{"compound": "the reaction Ru(hfac)2(CO)2* + H* → Ru(hfac)(CO)2* + Hhfac* on Ru(0001)", "system": "Hhfac: hexafluoroacetylacetone (enol), hfac: hexafluoroacetylacetonate", "method": "r²SCAN+rVV10//rev-vdW-DF2", "remark": "this method puts whole depositions too far uphill", "reaction energy with each species adsorbed separately [eV]": -1.16}